formula; space group; system; method; remark; result
B6C; R-3m; gallium on the carbon site, 1/8 substitution; LDA; -; density of states within about 0.4 eV of the Fermi level 0.080 states/eV per atom
SnNi4Y2Ge3; P-4m2; -; HISS; -; density of states within about 0.4 eV of the Fermi level 0.360 states/eV per atom
TiZrHfN2; Cm; -; r²SCAN; -; "density of states within about 0.4 eV of the Fermi level 0.411 states/eV per atom; energy of mixing from Zr2TiN2 and Hf2TiN2 in the C2/m structure 2.648 meV/atom"
A15 AuTa3; Pm-3n; cobalt on the gold site, 1/8 substitution; PBEsol; -; density of states within about 0.4 eV of the Fermi level 1.089 states/eV per atom
Sn2In4Au3; P-3m1; neutral tin monovacancy, 36-atom supercell; r2SCAN+SOC; -; density of states within about 0.4 eV of the Fermi level 0.362 states/eV per atom
RuCuAl4; P4/mmm; neutral Cu-on-Ru antisite, 24-atom cell; r²SCAN; -; density of states within about 0.4 eV of the Fermi level 0.408 states/eV per atom
ordered Sc2In0.5Al0.5; Amm2; -; LDA; -; density of states within about 0.4 eV of the Fermi level 1.208 states/eV per atom
BiCu2La3O8; P4mm; -; SCAN+rVV10; doubtful; density of states within about 0.4 eV of the Fermi level 0.170 states/eV per atom
Sn3WS5Se3; Cm; arsenic on the sulfur site (site 1 of 3), 1/10 substitution; HSE03; -; density of states within about 0.4 eV of the Fermi level 0.213 states/eV per atom
beta-WP2; -; tellurium on the phosphorus site (4-fold site), 1/24 substitution; r²SCAN; -; density of states within about 0.4 eV of the Fermi level 0.171 states/eV per atom
Y8ON5; Cmmm; -; r²SCAN; -; "density of states within about 0.4 eV of the Fermi level 0.401 states/eV per atom; energy of mixing from Y4N3 and Y4O3 in the I4/mmm structure -7.070 meV/atom"
PdPt2; I4/mmm; -; PBEsol; -; density of states within about 0.4 eV of the Fermi level 1.552 states/eV per atom
CuLaCa2; P4mm; neutral copper on the lanthanum site, 32-atom supercell; LDA; -; density of states within about 0.4 eV of the Fermi level 1.055 states/eV per atom
BiMg6SbN; F-43m; -; PBEsol+D3(BJ); -; density of states within about 0.4 eV of the Fermi level 0.389 states/eV per atom
Ir2Nb2Ca; I4/mmm; tantalum on the niobium site, 1/10 substitution; r2SCAN+SOC; -; density of states within about 0.4 eV of the Fermi level 0.494 states/eV per atom
Ga6Ag5Mg; C2/m; neutral gallium monovacancy (site 2 of 2), 36-atom supercell; r²SCAN; -; density of states within about 0.4 eV of the Fermi level 0.307 states/eV per atom
Sc3Si2; P4/mbm; neutral Sc vacancy (4-fold site), 30-atom cell; PBEsol; -; density of states within about 0.4 eV of the Fermi level 0.902 states/eV per atom
La4GeAs2; I-42d; aluminum on the arsenic site, 1/8 substitution; HSE06; -; density of states within about 0.4 eV of the Fermi level 0.680 states/eV per atom
GaRh3CaGe; P-6m2; lithium on the gallium site, 1/6 substitution; HSE06; -; density of states within about 0.4 eV of the Fermi level 0.344 states/eV per atom
Mg4IrPdIn2; P-6m2; neutral Mg vacancy (next to 3 In, 1 Ir, 4 Mg and 3 Pd), 32-atom cell; r²SCAN; -; density of states within about 0.4 eV of the Fermi level 0.420 states/eV per atom
ZnPd14As; Amm2; neutral palladium monovacancy (site 6 of 7), 32-atom supercell; PBEsol; -; density of states within about 0.4 eV of the Fermi level 1.180 states/eV per atom
A15 IrMo3; -; tantalum on the molybdenum site, with 8.33% tantalum; r2SCAN+SOC; -; density of states within about 0.4 eV of the Fermi level 1.013 states/eV per atom
Al3CuLa; Fmm2; -; LDA; -; density of states within about 0.4 eV of the Fermi level 0.272 states/eV per atom
Ga2CuTa; P4/mmm; hafnium on the tantalum site, 1/8 substitution; HSE06; -; density of states within about 0.4 eV of the Fermi level 0.175 states/eV per atom
Pt7CaSr2Si2; C2/m; potassium on the strontium site, 1/6 substitution; HSE06; -; density of states within about 0.4 eV of the Fermi level 0.268 states/eV per atom
Ni12Ca2P7; P-6; sulfur on the phosphorus site (9-fold site), 1/14 substitution; r²SCAN; doubtful: the average over energy may be far from the value at the Fermi level itself, and can even change the other way; density of states within about 0.4 eV of the Fermi level 0.532 states/eV per atom
Fe6Ga4Si5Ge3; Amm2; -; HSE06; -; density of states within about 0.4 eV of the Fermi level 0.155 states/eV per atom
ordered Hf0.2Zr0.8C; C2/m; titanium on the zirconium site (site 1 of 2), 1/12 substitution; r²SCAN; -; density of states within about 0.4 eV of the Fermi level 0.138 states/eV per atom
Fe8CrNb3; Cm; -; PBEsol; doubtful; "density of states within about 0.4 eV of the Fermi level 1.306 states/eV per atom; spin polarisation near the Fermi level -3.98 %; largest spin moment on one atom 2.330 μB"
Pd2Ta; Immm; platinum on the palladium site, 1/18 substitution; BLYP; -; density of states within about 0.4 eV of the Fermi level 0.582 states/eV per atom
AlNi5; Cmmm; -; HSE06; doubtful: the cells may be in different spin or electronic states, so their differences needn't come from the stated change; "density of states within about 0.4 eV of the Fermi level 0.280 states/eV per atom; spin polarisation near the Fermi level -17.93 %; largest spin moment on one atom 0.814 μB"
Sr3Mg4Au4; Immm; Li substituting for Au (9-fold site), 1 in 12; BEEF-vdW; -; density of states within about 0.4 eV of the Fermi level 0.510 states/eV per atom